Simulation summary

amorphous GeSe, reaction Ge-Ge + NH3 → Ge-NH2 + H-Ge of one molecule with one Ge-Ge bond, at one 2.64 Å bond picked as typical, with the attacked Ge bonded to 2 Se and 1 Ge, and the leaving Ge to 2 Se and 2 Ge at angles of 109°, 111° and 131° to the bond | r2SCAN+rVV10 (remark: barely checked against measurements; a learned potential made the glass; other bonds change too; probably about 0.2 eV too low, to judge by coupled cluster on molecules) | activation barrier (from the molecule's lowest state beside the bond) 1.93 eV
a-SiO2 with a low mass density, reaction Si-O + NH3 → Si-NH2 + H-O of one molecule with one Si-O bond, for the bond with the lowest-energy transition state found | r2SCAN+rVV10 (remark: barely checked against measurements; the glass is a bond-switching model; probably about 0.2 eV too low, to judge by coupled cluster on molecules) | activation barrier (from the molecule's lowest state beside the bond) 1.42 eV
otherwise H-covered Si(001)-2×1, reaction GeH3Cl(g) → GeH3* + Cl* (dissociative adsorption) at neighbouring atoms of two dimers in one row (bare Si and bare Si), 2.36 nm² cell | RPBE//r2SCAN+rVV10 (remark: r2SCAN+rVV10 missed its lab check on barriers) | activation barrier (from the adsorbed state) 0.16 eV | transition-state energy (relative to the separated reactants) 0.24 eV | reverse barrier 2.59 eV | overall barrier (largest rise from any state to a later one) 0.24 eV
H-covered AlN(000-1) surface, reaction SiH2Cl2(g) + H* → SiH2Cl* + HCl(g) (exchange with a surface group; the molecule's Cl atom bonds to the surface group's H atom, and the rest of the molecule stays on the surface) at a surface N atom, θ(H) = 3/4 of atop sites, 1.00 nm² surface cell | r2SCAN+rVV10 (remark: not checked against measurements; a higher saddle may lie on the way) | activation barrier (from the adsorbed state) 3.18 eV | transition-state energy (relative to the separated reactants) 1.62 eV | reverse barrier (from the adsorbed products) 1.74 eV
amorphous Si2N2O surface with 1.7 NH2/nm², 3.4 OH/nm² and 3.4 NH/nm², etch step (*NH)2(*O)Si(OH) + HF(g) + NH3(g) → (*NH)(*O)SiF(OH) + *NH2 + NH3(g) (HF breaking the Si-N back bond, with NH3 as the proton's relay), Si center, neighbors before reaction O (1.62 Å), O (1.66 Å), N (1.70 Å) and N (1.73 Å), scission of the 1.73 Å bond, 1.18 nm² cell | RPBE//r2SCAN+rVV10 (remark: r2SCAN+rVV10 missed its lab check on barriers; a higher saddle may lie on the way; a proton is already shared or passed in the adsorbed state; its edge-sharing tetrahedra may be unusually reactive; one patch of a glass that a learned potential made; one site of one small amorphous model; the surface is metastable, as it has a lower form) | activation barrier (from the adsorbed state) 1.42 eV
pristine Re(0001) surface, reaction N2H4 → NH2* + NH2* (dissociative adsorption), surface supercell of 1.05 nm² | RPBE//r2SCAN+rVV10 (remark: r2SCAN+rVV10 missed its lab check on barriers) | activation barrier (from the adsorbed state) 0.28 eV | transition-state energy (relative to the separated reactants) -0.41 eV | reverse barrier 2.06 eV
clean GaN(10-10) surface, etch step *GaBr + HBr(g) → *GaBr-Br + H (on 1 N), where Br is shared with Ga (HBr splitting its H-Br bond; once the site has reacted with 1 HBr), in-plane cell area of 0.99 nm² | RPBE//r2SCAN+rVV10 (remark: not checked against measurements; a barrierless path may exist; the molecule first splits at other atoms; the saddle may be that of another motion) | activation barrier (from an intermediate) 0.38 eV | transition-state energy (relative to the separated reactants) -0.08 eV
pristine Cu(110) surface, reaction ZnEt2 → ZnEt* + Et* (dissociative adsorption), surface supercell of 1.08 nm² | r2SCAN+rVV10 (remark: this method missed its lab check on barriers) | activation barrier (from the adsorbed state) 0.17 eV | transition-state energy (relative to the separated reactants) -1.86 eV | reverse barrier 0.28 eV
GeSe2 in non-crystalline form, reaction Se-Se + HBr → Se-Br + H-Se of one molecule with one Se-Se bond, arithmetic mean across 3 typical bonds | rev-vdW-DF2 on r2SCAN+rVV10 geometries (remark: barely checked against measurements; a learned potential made the glass; probably about 0.2 eV too low, to judge by coupled cluster on molecules; many such bonds gave no path; at some sites the attacked bond doesn't fully break) | activation barrier (from the molecule's lowest state beside the bond) 1.21 eV
Mo2N(001) (β phase, bare surface), etch step NF3(g) → 3 F (each on 1 Mo) + N (on 5 Mo) (NF3 breaking its N-F bond), cell area 1.44 nm² | r2SCAN+rVV10 (remark: not checked against measurements; no saddle was found; r2SCAN+rVV10's magnetism here may be an artefact; the surface is metastable, as it has a lower form) | activation barrier (from the start of the path) 0.00 eV
hydroxylated bixbyite In2O3(111) surface with a bridging OH density of 3.4 nm⁻², reaction O-H* + InMe2Cl → O-InMeCl* + CH4 (first ligand exchange), surface supercell of 1.78 nm² | HSE06-D3(BJ)//r2SCAN+rVV10 (remark: r2SCAN+rVV10 missed its lab check on barriers; a higher saddle may lie on the way) | activation barrier (from the adsorbed state) 1.46 eV | transition-state energy (relative to the separated reactants) -0.78 eV | reverse barrier (from the adsorbed products) 1.58 eV
β-Si3N4(0001) functionalized with 6.0 NH2 and 6.0 NH per square nanometer, reaction N-Zr(NEtMe)3* + NH3 + NH3 → N-Zr(NH2)(NEtMe)2* + HNEtMe + NH3 (co-reactant's ligand exchange; following N-H* + Zr(NEtMe)4 → N-Zr(NEtMe)3* + HNEtMe; the grafted Zr is bonded to one NH and one NH2 of the surface), simulation cell of area 1.50 nm² | RPBE//r2SCAN+rVV10 (remark: r2SCAN+rVV10 missed its lab check on barriers; a higher saddle may lie on the way) | activation barrier (from the adsorbed state) 1.42 eV | transition-state energy (relative to the separated reactants) 1.22 eV | reverse barrier (from the adsorbed products) 0.70 eV
3C-SiC(001)-2×1, otherwise covered with H, reaction Br* + H* → HBr(g) (recombinative desorption) at the two atoms of one dimer (Si-Br and Si-H), surface supercell of 1.52 nm² | HSE06-D3(BJ)//r2SCAN+rVV10 (remark: r2SCAN+rVV10 missed its lab check on barriers; no saddle was found) | activation barrier 4.16 eV
α-AlF3(01-12) at its fivefold-coordinated site, ligand transfer F* + HBr → Br* + HF, which hands Br to a top Al atom (originally bonded to 5 F), cell area 1.92 nm² | ωB97M-V//r2SCAN+rVV10 (remark: r2SCAN+rVV10 missed its lab check on barriers; no saddle was found; the ligand ends on another atom) | activation barrier (from the adsorbed state) 1.18 eV
hydroxylated rutile-SnO2(110) carrying 4.7 terminal OH nm⁻² and 4.7 bridging OH nm⁻², reaction O-In(acac)2* + H2O → O-In(OH)(acac)* + Hacac (co-reactant's ligand exchange; following O-H* + In(acac)3 → O-In(acac)2* + Hacac; the grafted In is bonded to one O and one OH of the surface), surface supercell of 1.29 nm² | r2SCAN+rVV10 (remark: this method missed its lab check on barriers; a higher saddle may lie on the way; sensitive to the slab's thickness) | activation barrier (from the adsorbed state) 0.64 eV | transition-state energy (relative to the separated reactants) -0.15 eV
pristine Ir(111) surface, reaction TiCl4 → TiCl3* + Cl* (dissociative adsorption), surface supercell of 1.02 nm² | RPBE//r2SCAN+rVV10 (remark: r2SCAN+rVV10 missed its lab check on barriers; a lower path may exist) | activation barrier (from the adsorbed state) 0.34 eV | transition-state energy (relative to the separated reactants) 0.31 eV | reverse barrier 0.14 eV